DFT results

| crystal | symmetry | system | method | net spin on all the As atoms [electrons] | net spin on all the B atoms [electrons] | net spin on all the Ga atoms [electrons] |
|---|---|---|---|---|---|---|
| zinc-blende GaAs | F-43m | As on Ga's site next to B on Ga's site, charge +1, spin 1/2, about Cs symmetry | PBEsol on HSE06 geometries | 0.81 | 0.02 | 0.16 |